DFT results

Au1 In1 [No. 63], (0 0 1)-oriented surface, 8.5 Å thick layer; DFT-PBEsol; density of states within about 0.2 eV of the Fermi level: 0.449 states/eV per atom
Fe5Co2Pt2Ni [P4mm], (110) surface, 5.7 Å film; DFT-HSE06 (remark: doubtful); density of states within about 0.2 eV of the Fermi level: 0.226 states/eV per atom; spin polarisation near the Fermi level: 19.58 %
Ag1 Hf6 Sb2, (101̄0) slab, around 13 Å in thickness, indices relative to the ordered structure's axes, outermost Hf exchanged for Zr; DFT-HSE06; density of states within about 0.2 eV of the Fermi level: 0.635 states/eV per atom
As1 Ni3 S1 [No. 26], (1 1 0)-oriented surface, 9.5 Å thick layer; DFT-r2SCAN; density of states within about 0.2 eV of the Fermi level: 0.713 states/eV per atom
Au1 Cu1 Mg1 Y1 [No. 216], (1 1 0)-oriented surface, 9.5 Å thick layer; DFT-PBEsol; density of states within about 0.2 eV of the Fermi level: 0.738 states/eV per atom
Ba1 Pb3, (0001) slab, ~14 Å thick, outermost Pb replaced by Sb; DFT-HSE06; density of states within about 0.2 eV of the Fermi level: 0.532 states/eV per atom
Ag4Zn [C2/m], (100) surface, 9.5 Å film; r²SCAN+SOC; density of states within about 0.2 eV of the Fermi level: 0.284 states/eV per atom
La3 N1 Se1 Te1 [No. 11], (0 1 0)-oriented surface, 4.2 Å thick layer; SCAN+rVV10; density of states within about 0.2 eV of the Fermi level: 0.763 states/eV per atom
La1 Pd1 Sn2 [No. 63], (1 0 0)-oriented surface, 6.7 Å thick layer; DFT-HSE06; density of states within about 0.2 eV of the Fermi level: 0.626 states/eV per atom
Hf4 Rh5 Sc1 [No. 123], (1 0 1)-oriented surface, 12.6 Å thick layer; r²SCAN+D3(BJ); density of states within about 0.2 eV of the Fermi level: 0.763 states/eV per atom
Sc6In2N [Fm-3m]; DFT (LDA); density of states within about 0.2 eV of the Fermi level: 0.911 states/eV per atom
bct tin [No. 139], (0 0 1)-oriented surface, 16.9 Å thick layer; MGGAC; density of states within about 0.2 eV of the Fermi level: 0.487 states/eV per atom